Computed values

Task: estimate the r2SCAN meta-GGA result for Sr3Rh3Sn (Cmcm).
Answer: nearest-neighbour Rh–Rh distance 2.62 angstrom, Rh–Sn nearest-neighbor distance 2.66 angstrom and Sr–Rh nearest-neighbor distance 3.06 angstrom

Task: estimate the r2SCAN meta-GGA result for Sc8Se (P-62m).
Answer: ε2^inter(0.5 eV) 16, ε2^inter(0.75 eV) 13, ε2^inter(1 eV) 23, ε2^inter(1.25 eV) 24, ε2^inter(1.5 eV) 25 and ε2^inter(2 eV) 22

Q: What does r2SCAN meta-GGA give for Mn3Fe3Si2 (R3m)?
A: The average Bader charge of Mn is 0.31 e, the average Bader charge of Fe is 0.03 e and the average Bader charge of Si is -0.51 e.

Q: What does r2SCAN meta-GGA give for Pd8SnBi2 (C2/m)?
A: The Re εr at 633 nm wavelength is -7.3 and the Im(ε) at 633 nm is 20.

Q: What does r2SCAN meta-GGA give for Mn3Pd4Sn (I4/mmm)?
A: The Mn 3d orbital occupancy per atom is 5.4, the normalized first moment of the occupied Mn 3d projected density of states about EF is -3.53 eV, the Pd 4d orbital occupancy per atom is 9.4, the normalized first moment of the occupied Pd 4d projected density of states about EF is -3.52 eV, the Sn 5s orbital occupancy per atom is 1.4 and the normalized first moment of the occupied Sn 5s projected density of states about EF is -8.20 eV.

Q: What does r2SCAN meta-GGA give for Mn2Pd3Sn (C2/m) (remark: metallic, and in good metals electrons carry most of the heat)?
A: The bulk/shear modulus ratio is 3.12, the compressional wave velocity is 4.54 km s⁻¹, the vt is 2.15 km s⁻¹, the Debye sound velocity vD is 2.42 km s⁻¹, the Debye temperature TD is 287 K and the amorphous limit of the lattice thermal conductivity is 0.78 W m-1 K-1.

Task: estimate the r2SCAN meta-GGA result for SrZnO2 (Pna2_1).
Answer: hole effective mass along the c axis 6.6 m_e, hole effective mass along a 12 m_e and m*h,b 14 m_e

Task: estimate the r2SCAN+rVV10 result for TlPbBr2Cl (Cmcm).
Answer: Br NQCC (absolute value) 85.0 MHz, highest Br NQR frequency 42.6 MHz, Cl-site Vzz 5.19 ×10²¹ V/m², ηQ(Cl) 0.63, Cl NQCC (absolute value) 10.3 MHz and highest Cl NQR frequency 5.46 MHz